LiMgIr4Sn4 (Pmm2), -0.75% biaxial strain in the (001) plane; mTASK; DOS within ~0.2 eV of E_F 0.346 states/eV per atom